{"formula": "Sr5Ba", "sg": "No. 123", "case": "using the Sr5Ca cell parameters", "xc": "DFT-HSE06", "theoretical bandgap [eV]": 0.00}
{"formula": "MgAl2Nb6C3", "sg": "No. 8", "case": "ordered, space group Cm, 67% unlike pairs", "xc": "DFT-r2SCAN", "atomic volume [Å³ per atom]": 14.9}
{"formula": "Al", "sg": "No. 166", "xc": "DFT-PBEsol", "Debye temperature (elastic) [K]": 413.7, "lab value": "Al (Fm-3m): Debye temperature = 428 K (referred to 0 K)"}
{"formula": "Sc2FeIr", "sg": "No. 123", "xc": "DFT-PBEsol", "net magnetic moment μ [μB per atom]": 0.13}
{"formula": "GaInO3", "sg": "P2/m", "xc": "DFT-r2SCAN", "E_f [eV atom⁻¹]": -1.69}
{"formula": "Se", "sg": "C2221", "case": "-3% uniaxial strain along [010]", "xc": "DFT (LDA)", "remark": "doubtful: it relaxed to a cell whose proportions differ from the given one's by over 8%", "average electron effective mass [m0]": 0.91}
{"formula": "OsC4O4", "sg": "No. 72", "xc": "DFT-HSE06", "theoretical bandgap [eV]": 3.23}
{"formula": "Cu2Al3", "sg": "No. 164", "case": "+2.4% [1-100] uniaxial strain", "xc": "WC", "average DOS within approximately ±0.2 eV of the Fermi level [states/eV per atom]": 0.274}
{"formula": "CeY3Rh4P4", "sg": "C2", "case": "+2% biaxial strain in the (001) plane, other dimensions held", "xc": "DFT-r2SCAN", "energy relative to the unstrained structure [meV/atom]": 14.60, "mean in-plane stress σ∥ (positive = tensile) [GPa]": 5.981}
{"formula": "V2Pt3", "sg": "No. 71", "xc": "PET-MAD-S 1.6 (machine-learned potential)", "remark": "without LO-TO splitting", "highest phonon wavenumber at q = 0 (without LO–TO splitting) [cm-1]": 243}
{"formula": "ScCuP2Se6", "sg": "No. 163", "xc": "DFT-r2SCAN", "remark": "doubtful: it includes the strain energy of another functional's geometry", "E_f [eV atom⁻¹]": -0.60}
{"formula": "C8H6N2S6", "sg": "No. 14", "case": "pressure: 1.5 GPa", "xc": "DSH", "theoretical bandgap [eV]": 1.29}
{"formula": "Sb2S7", "sg": "No. 2", "xc": "PBEsol+D3(BJ)", "theoretical Eg (direct) [eV]": 1.084}
{"formula": "In2Ga2Al3P7", "sg": "No. 160", "xc": "PET-MAD-S 1.6 (machine-learned potential)", "E_f [eV atom⁻¹]": -0.54}
{"formula": "TaSnSe4", "sg": "P-3m1", "xc": "r2SCAN+D3(BJ)", "density [g/cc]": 7.057, "nearest-neighbor distance averaged over all atoms [Å]": 2.648, "unit-cell parameter a [Å]": 3.667, "unit-cell parameter c [Å]": 12.44, "⟨d⟩ from the Sn site to its 6 NNs [Å]": 2.670}
{"formula": "CuAgSb2S4", "sg": "Pmn21", "xc": "DFT-PBEsol", "hole effective mass (harmonic mean over directions) [m0]": 1.814}